PBEsol predicts that Ge2La2Se (R-3m) (P = 2 GPa) has a lowest Γ-point phonon frequency excluding acoustic modes (imaginary reported as negative) of 100.3 1/cm.
r2SCAN+SOC gives F6HgRb2 (Fm-3m) (remark: doubtful: a missing or small moment may come from starting with too little spin, or none) a calculated energy band gap of 0.00 eV.
GLLB-SC gives TiSiC2 (P63mc) an average electron effective mass of 0.48 mₑ.
SevenNet-l3i5 (machine-learned potential) predicts that Fe2Si2Y (I4/mmm) has a lowest Γ-point phonon frequency excluding acoustic modes (imaginary reported as negative) of 142.6 1/cm.
HSE06 gives CKN (Cc) (remark: doubtful: the cell isn't fully relaxed) a calculated energy band gap of 7.23 eV.
MACE-MPA-0 (machine-learned potential) gives RuTaW4 (P-3m1) an enthalpy of formation of 0.00 eV/atom.
r2SCAN+SOC predicts that LaRu (Pm-3m) (remark: doubtful) has a mean magnitude of the group velocity on the Fermi surface of 6.653 10⁵ m/s.
HSE06 predicts that Ag2CdSe2SiTe2 (C2) has a max. Γ phonon freq. (computed cell) of 402.4 1/cm.